Formula & Case & Functional & Remark & Result \\
\hline
H-terminated Si0.5Ge0.5(100)-(2×1) with one H per dimer atom & etch step (*Si)GeH3 → *SiH + GeH2(g) (GeH2 leaving; once the site has reacted with 2 H2), at the Ge that starts bonded to H at 1.53, H at 1.53, H at 1.54 and Si at 2.39 Å, whose 1.53 Å bond breaks, whose 2.39 Å bond breaks, 1.22 nm² cell & HSE06-D3(BJ)//r2SCAN+rVV10 with a ωB97M-V cluster correction & r2SCAN+rVV10 missed its lab check on barriers; a lower path may exist; one random arrangement of the alloy; the products lie above the transition state; the saddle covers only part of the step & reaction barrier height 1.43 eV; overall activation barrier including desorption (largest uphill energy difference from any state to a later one) 1.90 eV \\
amorphous TiO2 with 4.1 OH/nm² & reaction O-H* + Ru(PhEt)(Et-chd) → O-Ru(PhEt)(Et-chd·H)* (Ru(PhEt)(Et-chd) = (1-ethyl-1,4-cyclohexadiene)(ethylbenzene)ruthenium), 1.46 nm² cell & r2SCAN+rVV10 & this method missed its lab check on barriers; a higher saddle may lie on the way; a lower path may exist; crowded by its periodic images; one patch of a glass that a learned potential made; the saddle covers only part of the step & Ea from the adsorbed state 0.77 eV \\
bare Si(100), with buckled dimers (p(2×2)) & etch step CHF3(g) → CHF2 (on 1 Si) + F (on 1 Si) (CHF3 breaking its C-F bond), 1.18 nm² cell & r2SCAN+rVV10 & not checked against measurements & intrinsic activation energy (relative to the adsorbed reactant) 0.49 eV; ΔETS (relative to the separated reactants) 0.22 eV; reverse activation barrier, Ea,rev 2.90 eV; effective barrier, defined as the largest rise from any state to a later state 0.49 eV \\
a-SiO2 surface (4.1 OH·nm⁻²) after conversion of Mo(CO)6 to Mo(CO)5* with CO evolution & reaction Mo(CO)5* + H2 → Mo(CO)4(H2)* + CO, 1.45 nm² cell & optB88-vdW//r2SCAN+rVV10 & not checked against measurements; a higher saddle may lie on the way; an unconfirmed saddle; one patch of a glass that a learned potential made; the slab has a lower form & Ea from the adsorbed state 1.20 eV; saddle-point energy relative to the isolated reactants 1.11 eV \\
hydroxylated monoclinic HfO2(001), with 7.6 bridging OH per nm² & reaction O-H* + (O)2HfCl2* → (O)3HfCl* + HCl (later ligand exchange; following O-H* + HfCl4 → O-HfCl3* + HCl and then O-H* + O-HfCl3* → (O)2HfCl2* + HCl; the grafted Hf is bonded to three O of the surface; one surface proton has also moved), 1.06 nm² cell & ωB97M-V//r2SCAN+rVV10 & r2SCAN+rVV10 missed its lab check on barriers; may be largely strain; the saddle may be that of another motion & forward activation energy 1.62 eV; reverse activation barrier with an intermediate as starting state 0.44 eV; overall barrier height, largest energy difference between any state and a later, higher one, counting desorption 1.92 eV \\
clean W(110) & reaction EtSH → SEt* + H* (dissociative adsorption), 1.13 nm² cell & rev-vdW-DF2//r2SCAN+rVV10 & r2SCAN+rVV10 missed its lab check on barriers & activation barrier from the adsorbed state 0.22 eV; energy of the transition state above the separated reactants -1.53 eV; barrier for the reverse reaction 1.73 eV \\
amorphous Si2N2O (1.7 NH2/nm², 3.4 OH/nm², 3.4 NH/nm²) & reaction Ru(tmm)(CO)3 → RuC7H6O3* (in which the surface's Si-N bond parts; Ru(tmm)(CO)3 = tricarbonyl(trimethylenemethane)ruthenium), 1.18 nm² cell & rev-vdW-DF2//r2SCAN+rVV10 & r2SCAN+rVV10 missed its lab check on barriers; its edge-sharing tetrahedra may be unusually reactive; one patch of a glass that a learned potential made; the slab has a lower form & Ea from the adsorbed state 2.08 eV; saddle-point energy relative to the isolated reactants 1.44 eV \\
otherwise H-covered 4H-SiC(000-1) with bilayer steps & reaction SiH4(g) → SiH3* + H* (dissociative adsorption; SiH3 goes to the C atom and H to the Si atom) at an atom of a step's edge and a top atom bonded to it (bare Si and bare C), 2.62 nm² cell & r2SCAN+rVV10 & this method missed its lab check on barriers & activation barrier from the adsorbed state 0.17 eV; energy of the transition state above the separated reactants -0.18 eV; barrier for the reverse reaction 2.93 eV; energetic span of the reaction path (largest rise from any state to a later one) 0.17 eV \\
amorphous Si3N4 with 4.3 NH2 and 4.3 NH per nm² & reaction BuNH2 → C4H11N* (in which the surface's N-Si bond parts; BuNH2 = butylamine), 1.16 nm² cell & rev-vdW-DF2//r2SCAN+rVV10 & r2SCAN+rVV10 missed its lab check on barriers; its edge-sharing tetrahedra may be unusually reactive; one patch of a glass that a learned potential made; the slab has a lower form & Ea from the adsorbed state 0.97 eV; saddle-point energy relative to the isolated reactants 0.15 eV \\
NH2/NH3-terminated AlN(0001), with NH2 on 3/4 and NH3 on 1/4 of the topmost Al atoms & reaction N-H* + Mo(NtBu)2(NMe2)2 → N-Mo(NtBu)(NHtBu)(NMe2)2* (Mo(NtBu)2(NMe2)2 = bis(tert-butylimido)bis(dimethylamido)molybdenum), 1.00 nm² cell & rev-vdW-DF2//r2SCAN+rVV10 & r2SCAN+rVV10 missed its lab check on barriers; a lower path may exist; crowded by its periodic images; the polar slab has an unscreened field; the saddle may be that of another motion & Ea from the adsorbed state 2.05 eV; saddle-point energy relative to the isolated reactants 1.19 eV \\
Cu2O(100) surface bearing 5.6 bridging OH groups per nm², representing the native oxide of copper & reaction O-H* + HfCpCl3 → O-Hf(C5H5)Cl2* + HCl (HfCpCl3 = trichloro(cyclopentadienyl)hafnium), 1.43 nm² cell & rev-vdW-DF2//r2SCAN+rVV10 & r2SCAN+rVV10 missed its lab check on barriers; includes a rearrangement of the surface & Ea from the adsorbed state 0.65 eV \\
clean α-Al2O3(0001) surface & ligand transfer O* + CF4 → O-CF3* + F*, which hands F to a top Al atom (originally bonded to 3 O), 1.37 nm² cell & RPBE//r2SCAN+rVV10 & not checked against measurements & intrinsic activation energy (relative to the adsorbed reactant) 1.73 eV; ΔETS (relative to the separated reactants) 1.86 eV; effective barrier, defined as the largest rise from any state to a later state 1.86 eV \\
bare wurtzite ZnO(10-10) & etch step CH3F(g) → CH3 (on 1 O) + F (on 2 Zn) (CH3F breaking its C-F bond), 1.34 nm² cell & r2SCAN+rVV10 & not checked against measurements & energy barrier from the adsorbed reactants to the transition state 1.80 eV; ΔETS vs. isolated reactants 1.18 eV; reverse activation barrier 2.77 eV \\
otherwise H-covered GaN(0001) surface at −1.5% biaxial in-plane strain & reaction NH2* + H* → NH3(g) (recombinative desorption) at two neighbouring top atoms (Ga-NH2 and Ga-H), H on three top atoms in four, 1.02 nm² cell & HSE06-D3(BJ)//r2SCAN+rVV10 & r2SCAN+rVV10 missed its lab check on barriers; the surface rearranged as it relaxed & forward activation energy 1.77 eV; backward barrier from the adsorbed products 0.48 eV; overall barrier height, largest energy difference between any state and a later, higher one, counting desorption 3.03 eV \\
amorphous Si:H at 10 at.% H concentration (cell composition H12Si108) & reaction Si-H + H2O → Si-OH + H2 of one molecule with one Si-H bond, mean over 3 typical bonds & r2SCAN+rVV10 & barely checked against measurements; a learned potential made the glass; probably about 0.2 eV too low, to judge by coupled cluster on molecules & E_act with respect to the molecule's most favorable state next to the bond 1.16 eV \\
otherwise clean InP(001) with the (2×4) mixed-dimer reconstruction & reaction AsH2C(CH3)3(g) + CH3* → AsHC(CH3)3* + CH4(g) (exchange with a surface group; the molecule's H atom bonds to the surface group's C atom, and the rest of the molecule stays on the surface) at a surface In atom, a neighbouring P bears H, 2.77 nm² cell & r2SCAN+rVV10 & not checked against measurements; a higher saddle may lie on the way; the barrier may be largely the molecule's release from another site & activation barrier from the adsorbed state 1.73 eV; energy of the transition state above the separated reactants 0.84 eV; backward barrier from the adsorbed products 2.25 eV; overall barrier height, largest energy difference between any state and a later, higher one, counting desorption 1.73 eV \\
bare TiN(100) slab & reaction SiH3(nBu) → SiH2(nBu)* + H* (SiH3(nBu) = butylsilane), 1.16 nm² cell & optB88-vdW//r2SCAN+rVV10 & r2SCAN+rVV10 missed its lab check on barriers & Ea from the adsorbed state 0.93 eV; saddle-point energy relative to the isolated reactants -0.07 eV \\